compound & space group & system & theory & mean interatomic distance between copper and its 2 nearest neighbouring atoms [Å] \\
\hline
La4Pd4CuAg & Pmma & 2 + 2 superlattice & r²SCAN & 2.661 \\